{"compound": "Hg₂SeTe", "space_group": "P3m1", "system": "constrained to the Cd₂SeTe lattice", "method": "PET-MAD-S 1.6 (machine-learned potential)", "lowest zone-centre optic mode frequency (negative when imaginary) [cm^-1]": 15.30}
{"compound": "Hf₄CrN₅", "space_group": "I4/m", "system": "-2% biaxial strain parallel to (001)", "method": "MS2", "remark": "doubtful: the cells may be in different spin or electronic states, so their differences needn't come from the stated change", "magnetization M [Bohr magnetons per atom]": 0.23}
{"compound": "In4P2AsSb", "space_group": "R3m", "method": "PET-OMat-S (machine-learned potential)", "elastic tensor component C44 [GPa]": 23.48, "Poisson's ratio (Hill)": 0.275, "Vickers hardness predicted by an empirical model [GPa]": 3.744, "longitudinal acoustic velocity (polycrystalline average) [km/s]": 3.984, "shear sound speed (polycrystalline) [km/s]": 2.220, "Debye temperature (elastic) [K]": 237.9}
{"compound": "Ti2TaW3", "space_group": "P3m1", "system": "+1.6% biaxial strain in the (0001) plane", "method": "DFT-PBEsol", "theoretical band gap Eg [eV]": 0.00}
{"compound": "AgBiCl₄", "system": "nanosheet, constrained to the NaBiCl₄ lattice", "method": "HSEsol", "theoretical band gap Eg [eV]": 2.80}
{"compound": "NiAl₇", "space_group": "I4/mmm", "system": "+1.2% biaxial strain parallel to (001)", "method": "PET-OMAD-S (machine-learned potential)", "E_strain [meV/atom]": 2.295, "mean in-plane normal stress in the tension-positive convention [GPa]": 2.009}
{"compound": "HfMo2C2Si", "space_group": "P3m1", "system": "on the lattice of HfTa2C2Si", "method": "DFT-r2SCAN", "density of electronic states g(E) within roughly 0.2 eV on either side of the Fermi level [states/eV per atom]": 0.782}
{"compound": "InGaTe2", "system": "sheet", "method": "PBE+SOC", "remark": "doubtful", "average electron effective mass [m0]": 0.12}